$\mathrm{V_{Bi}}^{0}$ (next to 8 Bi and 4 La) in Bi$_6$LaCa (space group P4/mmm) (supercell of 32 atoms) was studied in GGA-PBEsol, where its mean density of states in a window of roughly ±0.4 eV centred on E$_F$ equals 0.577 states/eV per atom.
Tl$_5$Te$_3$ (space group I4/mcm) was studied in r²SCAN, where its mean density of states in a window of roughly ±0.4 eV centred on E$_F$ equals 0.391 states/eV per atom.
Cu$_4$Te$_2$S (space group P2$_1$/m) was studied in r2SCAN+SOC, where its mean density of states in a window of roughly ±0.4 eV centred on E$_F$ equals 0.457 states/eV per atom.
$\mathrm{V_{Si}}^{0}$ in Pd$_2$Ca$_2$Si (space group Fdd2) (supercell of 30 atoms) was studied in MS1, where its mean density of states in a window of roughly ±0.4 eV centred on E$_F$ equals 0.363 states/eV per atom.
Within MVS, Ru$_5$Si$_3$ (space group Pbam) is found to have a mean density of states in a window of roughly ±0.4 eV centred on E$_F$ of 0.776 states/eV per atom.
Within HSE, $\mathrm{P_{Pt}}^{0}$ in Pt$_3$Y$_8$PSe$_4$ (space group R-3m) (supercell of 32 atoms) is found to have a mean density of states in a window of roughly ±0.4 eV centred on E$_F$ of 0.501 states/eV per atom.
Within GGA-PBEsol, $\mathrm{Cr_{Ge}}$ in Y$_5$Ge$_3$ (space group P6$_3$/mcm) (substitution level 1/12) is found to have a mean density of states in a window of roughly ±0.4 eV centred on E$_F$ of 0.751 states/eV per atom, a spin polarization near E$_F$ of -7.70 % and a maximum local spin moment of 3.176 Bohr magnetons.
$\mathrm{V_{Pd}}^{0}$ (12-fold site) in BiPd$_7$As$_2$ (space group Fmmm) (supercell of 30 atoms) was studied in GGA-PBEsol, where its mean density of states in a window of roughly ±0.4 eV centred on E$_F$ equals 0.509 states/eV per atom.
Within AM05, V substituting for Ti in TiIr3 (space group P63/mmc) (1 in 6) is found to have a mean density of states in a window of roughly ±0.4 eV centred on E$_F$ of 0.837 states/eV per atom.
Within GGA-PBEsol, $\mathrm{W_{Zr}}$ in SnPt$_6$Zr (space group P4/mmm) (substitution level 1/4) is found to have a mean density of states in a window of roughly ±0.4 eV centred on E$_F$ of 0.456 states/eV per atom.
Rh$_3$La$_4$ (space group I-43d) was studied in HSEsol (remark: doubtful: the average over energy may be far from the value at the Fermi level itself, and can even change the other way), where its mean density of states in a window of roughly ±0.4 eV centred on E$_F$ equals 0.449 states/eV per atom.
$\mathrm{Hf_{Zr}}$ in Pd$_2$PtZr (space group P4/mmm) (substitution level 1/8) was studied in HSE12s (remark: doubtful: the average over energy may be far from the value at the Fermi level itself, and can even change the other way), where its mean density of states in a window of roughly ±0.4 eV centred on E$_F$ equals 0.354 states/eV per atom.
Within LDA, SnTi$_4$SiN$_2$ (space group P-6m2) is found to have a mean density of states in a window of roughly ±0.4 eV centred on E$_F$ of 0.584 states/eV per atom.
Within HSE, Al$_3$CoSc$_2$ (space group P6$_3$/mmc) is found to have a mean density of states in a window of roughly ±0.4 eV centred on E$_F$ of 0.372 states/eV per atom.
Within optB86b-vdW, Fe$_8$Mn$_3$Si$_5$ (space group Pm-3m) is found to have a mean density of states in a window of roughly ±0.4 eV centred on E$_F$ of 0.675 states/eV per atom, a spin polarization near E$_F$ of 80.33 % and a maximum local spin moment of 2.468 Bohr magnetons.
$\mathrm{Ag_{Pt}}$ (next to 8 Cu and 4 Pt) in Cu$_6$PdPt$_5$ (space group P2/m) (substitution level 1/10) was studied in r²SCAN, where its mean density of states in a window of roughly ±0.4 eV centred on E$_F$ equals 0.813 states/eV per atom.
Within optB88-vdW, NbWMo2C2 (space group P21) is found to have a mean density of states in a window of roughly ±0.4 eV centred on E$_F$ of 0.506 states/eV per atom.
Within r2SCAN+SOC, a neutral Zr vacancy (site 1 of 3) in Zr5SnSb2 (space group C2/c) (32-atom cell) is found to have a mean density of states in a window of roughly ±0.4 eV centred on E$_F$ of 0.688 states/eV per atom.
Within r2SCAN+rVV10, $\mathrm{Cl_{S}}$ (next to 1 Ti) in Sn$_3$Ti$_2$S$_6$Se$_4$ (space group P-1) (substitution level 1/12) is found to have a mean density of states in a window of roughly ±0.4 eV centred on E$_F$ of 0.128 states/eV per atom.
Sc10Sn3Sb3 (space group P-62m) was studied in r2SCAN+SOC, where its mean density of states in a window of roughly ±0.4 eV centred on E$_F$ equals 0.762 states/eV per atom.
$\mathrm{Lu_{Sc}}$ (15-fold site) in Sc$_5$Si$_3$ (space group P6$_3$/mcm) (substitution level 1/30) was studied in r2SCAN+SOC, where its mean density of states in a window of roughly ±0.4 eV centred on E$_F$ equals 0.599 states/eV per atom.
A neutral Ga-on-Y antisite in Y2Ir4GaGe3 (space group P-4m2) (30-atom cell) was studied in GGA-PBEsol, where its mean density of states in a window of roughly ±0.4 eV centred on E$_F$ equals 0.436 states/eV per atom.
Within r²SCAN, Mn substituting for Fe in Zr3Fe (space group Cmcm) (1 in 6) is found to have a mean density of states in a window of roughly ±0.4 eV centred on E$_F$ of 1.171 states/eV per atom.
Within LDA, CrTa$_2$B$_6$ (space group P6/mmm) is found to have a mean density of states in a window of roughly ±0.4 eV centred on E$_F$ of 0.423 states/eV per atom, a spin polarization near E$_F$ of 29.40 % and a maximum local spin moment of 1.448 Bohr magnetons.